Calculated properties

Q: What does r2SCAN on HSE06 geometries give for Au on Si's site in diamond cubic Si (space group Fd-3m) (charge 0, spin 1/2, about C1 symmetry, nucleus: Si with 4 Si at 2.35 to 2.36 Å, 3.81 Å from the atom with the most spin) (remark: not the lowest state that a search found; the ground state is unsure)?
A: The net spin on the atom (in its Voronoi cell) is 0.034 electrons.

Task: estimate the PBEsol on HSE06 geometries result for interstitial Ta in monoclinic HfO2 (space group P21/c) (charge 0, spin 1/2, about C1 symmetry, nucleus: Hf with 7 O at 2.07 to 2.30 Å and 1 Ta at 2.60 Å, 2.6 Å from the atom with the most spin).
Answer: net spin on the atom (in its Voronoi cell) 0.070 electrons

Q: What does PBEsol on HSE06 geometries give for nitrogen replacing oxygen (NO) in alpha-quartz SiO2 (charge +1, spin 1, about C1 symmetry, nucleus: Si with 3 O at 1.58 to 1.59 Å and 1 N at 1.81 Å, 1.81 Å from the atom with the most spin) (remark: HSE06, which gave the structure, may spread the hole too far)?
A: The net spin on the atom (in its Voronoi cell) is -0.006 electrons.

Q: What does r2SCAN on HSE06 geometries give for a carbon-site vacancy neighboring a silicon-site vacancy (VC–VSi) in 3C-SiC (space group No. 216) (3C polytype, charge -1, spin 1/2, about Cs symmetry, nucleus: C with 3 Si at 1.83 Å, with the most spin)?
A: The net spin on the atom (in its Voronoi cell) is 0.642 electrons.

Q: What does r2SCAN on HSE06 geometries give for chromium replacing silicon (CrSi) in β-Si3N4 (charge 0, spin 1, about Cs symmetry, nucleus: Si with 4 N at 1.73 to 1.74 Å, 3.12 Å from the atom with the most spin, mean of 2 alike)?
A: The net spin on the atom (in its Voronoi cell) is 0.008 electrons.

Task: estimate the DD-PBE0 on HSE06 geometries result for germanium replacing silicon (GeSi) in sinoite (Si2N2O) (charge -1, spin 1/2, about C1 symmetry, nucleus: Si with 1 O at 1.64 Å and 3 N at 1.67 to 1.73 Å, 3.01 Å from the atom with the most spin) (remark: this charge is never the stable one).
Answer: net spin on the atom (in its Voronoi cell) 0.008 electrons